Computed values

When the tetragonal Mn₂TeO₆(2 1 1) surface (space group P4₂/mnm) is calculated with r2SCAN+U, the specific surface energy is 0.99 J/m². When Mo4N3 (space group Imm2) is calculated with the RPA on formation and cohesion (on r2SCAN's orbitals), the formation energy in the random phase approximation is -0.38 eV/atom and the RPA cohesive energy is 6.05 eV/atom.